* monoclinic In2PSb in Cm, No. 8: r2SCAN+D3(BJ) (remark: doubtful: the gap is so narrow that the bands may be inverted) hole effective mass mh* harmonically averaged over directions 0.062 m_e
* trigonal KLiBe2P2 in P-3m1, No. 164: r2SCAN hole effective mass mh* harmonically averaged over directions 0.437 m_e
* Se4I4Br3Cl in P1: HSE06+D3(BJ) hole effective mass mh* harmonically averaged over directions 0.833 m_e, Voigt–Reuss–Hill shear modulus 4.92 GPa, Hill Young's modulus EH 12.80 GPa, ω_max(Γ) of the simulation cell 287.8 cm⁻¹, mixing energy relative to SeICl and SeIBr in the P1 structure 1.46 meV/atom, isotropic Poisson ratio (VRH) 0.302
* ScIn3O6 in R3: PBEsol (remark: doubtful) hole effective mass mh* harmonically averaged over directions 1.990 m_e
* cubic K2PtF6 in Fm-3m, No. 225: r2SCAN (remark: doubtful) hole effective mass mh* harmonically averaged over directions 4.799 m_e
* NaBe4P3 in R-3m: MS1 hole effective mass mh* harmonically averaged over directions 0.456 m_e
* tetragonal Ba2ZrTiN4 in P4mm, No. 99: r2SCAN hole effective mass mh* harmonically averaged over directions 0.563 m_e
* rhombohedral BaAsO3 in R3m, No. 160: r2SCAN+D4 (remark: doubtful) hole effective mass mh* harmonically averaged over directions 2.327 m_e
* rhombohedral Ba2AgN in R3m, No. 160: r2SCAN hole effective mass mh* harmonically averaged over directions 0.762 m_e
* monoclinic In2Ga3P4Sb in Cm, No. 8: PBEsol hole effective mass mh* harmonically averaged over directions 0.117 m_e, ω_max(Γ) of the simulation cell 359.9 cm⁻¹, mixing energy relative to In5P4Sb and Ga5P4Sb in the Cm structure 8.162 meV/atom
* KNa3S2 in P-4m2: HSE06 (remark: doubtful) hole effective mass mh* harmonically averaged over directions 4.155 m_e
* AgGa3As2Se2 in P-4m2: v2-sregTM hole effective mass mh* harmonically averaged over directions 0.136 m_e